formula  symmetry  case  method  remark  result
orthorhombic Ta2Bi2SrO9  Cmc2_1, orthorhombic  Fe_{Ta}  DFT-r2SCAN  -  Bader charge of the Fe atom in charge state 0 1.98 e; Bader charge of the Fe atom in charge state -1 1.95 e; Bader charge of the Fe atom in charge state -2 1.89 e; Bader charge of the Fe atom in charge state -3 1.61 e
ordered Hf0.5Zr0.5O2  P2_1, monoclinic  Fe_{i}, an ordered alloy  DFT-r2SCAN  -  Bader charge of the Fe atom in charge state +5 1.87 e; Bader charge of the Fe atom in charge state +4 1.70 e; Bader charge of the Fe atom in charge state +3 1.46 e; Bader charge of the Fe atom in charge state +1 0.93 e; Bader charge of the Fe atom in charge state -1 0.36 e; Bader charge of the Fe atom in charge state -2 0.03 e
MgAl2O4 spinel  Fd-3m  interstitial Fe  DFT-r2SCAN  -  Bader charge of the Fe atom in charge state +3 1.82 e; Bader charge of the Fe atom in charge state +2 1.32 e; Bader charge of the Fe atom in charge state +1 0.72 e; Bader charge of the Fe atom in charge state 0 -0.10 e; Bader charge of the Fe atom in charge state -1 -0.68 e
zircon-type ZrSiO4  -  Fe_{Si}  DFT-r2SCAN  -  Bader charge of the Fe atom in charge state +2 1.92 e; Bader charge of the Fe atom in charge state +1 1.89 e; Bader charge of the Fe atom in charge state 0 1.84 e; Bader charge of the Fe atom in charge state -1 1.77 e; Bader charge of the Fe atom in charge state -2 1.42 e
Si2CN4  Aea2  Fe on C's site  DFT-r2SCAN  this charge state isn't settled  Bader charge of the Fe atom in charge state +1 1.48 e; Bader charge of the Fe atom in charge state 0 1.42 e; Bader charge of the Fe atom in charge state -1 1.37 e; Bader charge of the Fe atom in charge state -2 1.15 e